{"compound": "Ir", "space_group": "Fm-3m", "system": "freestanding (111) thin film (t = 1.78 nm), 8 atomic layers, 300 K, current along [10-1]", "method": "r2SCAN", "remark": "not checked against measurements", "Sharvin conductance per width GSh/W at a Fermi-level offset of -0.2 eV [G₀/nm]": 42.1, "Sharvin conductance per width GSh/W at a Fermi-level offset of -0.1 eV [G₀/nm]": 41.1, "Sharvin conductance per width GSh/W at a Fermi-level offset of +0.1 eV [G₀/nm]": 39.0, "Sharvin conductance per width GSh/W at a Fermi-level offset of +0.2 eV [G₀/nm]": 38.0}
{"compound": "α-quartz SiO2(0001) with 9.7 geminal silanols per nm²", "system": "etch step (*O)2SiF2 + MeOH(g) → (*O)SiF2(OCH3) + *OH (MeOH breaking the Si-O back bond), 1.44 nm² cell", "method": "transition-state theory on HSE06-D3(BJ)//r2SCAN+rVV10 with a ωB97M-V cluster correction", "remark": "r2SCAN+rVV10 missed its lab check on barriers; a higher saddle may lie on the way", "log base 10 of the number of barrier crossings per second per open site from the gas at 250 °C and 1 Torr": -5.0, "log base 10 of the number of barrier crossings per second per open site from the gas at 600 °C and 1 Torr": -2.5, "decadic logarithm of the barrier-crossing rate constant in s⁻¹ from the adsorbed state at 25 °C": -10.4, "decadic logarithm of the barrier-crossing rate constant in s⁻¹ from the adsorbed state at 250 °C": -1.1, "decadic logarithm of the barrier-crossing rate constant in s⁻¹ from the adsorbed state at 600 °C": 3.9}
{"compound": "diamond cubic Si", "space_group": "Fd-3m", "system": "vacancy of Si next to interstitial O, charge +1, spin 1/2, about C2v symmetry, nucleus: Si with 4 Si at 2.33 to 2.38 Å, 2.33 Å from the atom with the most spin, mean of 2 alike", "method": "r2SCAN on HSE06 geometries", "∫(ρ↑ − ρ↓) dV over the atom's Voronoi cell [electrons]": 0.001}
{"compound": "Ge(100)-2×1 saturated with one OH and one H per dimer (OH groups aligned on one side of the row)", "system": "band of the Ge-O stretch of O bonded to Ge and Hf (mixed with the Hf-O stretch of O bonded to Ge and Hf; the higher in wavenumber of 2 such; one mode per cell) at the reacting site after the step O-H* + Hf(NMe2)4 → O-Hf(NMe2)3* + HNMe2, 1.3 nm² cell", "method": "r2SCAN+rVV10", "remark": "not checked against measurements; this method's intensities are noisy on Si and Ge, and weak ones by twofold or more; the product may have lower forms", "integrated IR absorption intensity per cell, polarised along the surface normal [km/mol]": 230}
{"compound": "Co", "space_group": "P63/mmc", "system": "cleavage through a sheet of interstitial H in the (0001) plane, 4.78 H per nm² or 1 per 4 primitive cells of the plane, neutral cell, cut between atomic planes 1.98 Å apart", "method": "PBEsol", "decohesion stress at 0.25 Å opening without atomic relaxation [GPa]": 27.7, "decohesion stress at 0.45 Å opening without atomic relaxation [GPa]": 34.3, "decohesion stress at 0.52 Å opening without atomic relaxation [GPa]": 34.7, "decohesion stress at 0.65 Å opening without atomic relaxation [GPa]": 33.6, "decohesion stress at 0.9 Å opening without atomic relaxation [GPa]": 28.4, "decohesion stress at 1.4 Å opening without atomic relaxation [GPa]": 16.2}
{"compound": "bare Rh(111)", "system": "C atom (bonded to H and 2 C, and to Rh of the surface; one of 6 alike) of intact adsorbed benzene, coverage 1.01 per nm²", "method": "r2SCAN+rVV10", "bond distance R(C–H) [Å]": 1.08, "shortest C–C bond length [Å]": 1.43, "longest C–C bond length [Å]": 1.46, "C(adsorbate)-Rh(surface) bond distance [Å]": 2.17, "vertical offset Δz from the highest non-H atom of the pre-adsorption surface [Å]": 2.2}
{"compound": "Ta on Mo's site beside an adatom of H in free-standing monolayer 2H-MoTe2", "method": "r2SCAN+rVV10", "remark": "the same atoms are lower as another defect; a lower bound, as the guest's own compounds aren't counted; not checked against measurements", "charge-neutral defect formation energy for molybdenum-rich growth, with tantalum from the body-centered cubic metal and hydrogen from H2 gas [eV]": 0.32, "charge-neutral defect formation energy for tellurium-rich growth, with tantalum from the body-centered cubic metal and hydrogen from H2 gas [eV]": -0.35}
{"compound": "gas-phase DEA pathway from CHF2CF2CHF2 to F plus a CHF2CF2CHF⁻ ion consisting of weakly bound subunits", "system": "parent molecule: 1,1,2,2,3,3-hexafluoropropane", "method": "PBE0-D3(BJ)//ωB97X-D3(BJ)", "remark": "not checked against measurements", "thermochemical threshold at 0 K [eV]": 2.46}
{"compound": "Ni1 Si1", "space_group": "Pnma", "system": "random distribution of interstitial oxygen, 3.1 per 100 lattice sites, atoms at rest, averaged over directions", "method": "r2SCAN + Kubo-Greenwood on PBEsol geometries", "remark": "not checked against measurements; a cell changed shape, which a film might not allow", "residual resistivity ρ0 [μΩ-cm]": 53.0, "concentration-normalised residual resistivity of the defects [μΩ cm per % of sites]": 17}
{"compound": "freestanding corundum-type Al2O3 (α phase, R-3c) nanosheet with (11-20) faces and a thickness of 5 cation layers", "system": "indexed on a 4.8 × 4.8 × 13.0 Å cell, bare", "method": "LDA on r2SCAN+rVV10 geometries", "remark": "not checked against measurements", "E_surf (mean of both faces) [J/m^2]": 2.40, "energy relative to the bulk α (corundum, R-3c) phase [meV per cation]": 533.4, "abs(E_vac(top face) − E_vac(bottom face)) [eV]": 0.00}
{"compound": "1 ML H(fcc)/Ru(0001)", "system": "reaction HfCp(NMe2)3 → C11H22HfN3* + H* (by C-H scission; HfCp(NMe2)3 = (cyclopentadienyl)tris(dimethylamido)hafnium), 1.01 nm² cell", "method": "RPBE//r2SCAN+rVV10", "remark": "r2SCAN+rVV10 missed its lab check on barriers", "energy of the transition state with respect to the separated reactants [eV]": 2.03}
{"compound": "hexafluoroacetylacetone (enol) adsorbed on amorphous Si2N2O with 1.7 NH2, 3.4 OH and 3.4 NH per nm²", "system": "coverage 0.85 per nm², intact", "method": "rev-vdW-DF2//r2SCAN+rVV10", "remark": "not checked against measurements; one small patch, and a learned potential made the glass; the surface is metastable, as it has a lower form; at best metastable, as a reacted form is lower in r2SCAN+rVV10", "adsorption energy E_ads (negative = exothermic) [eV]": -0.58}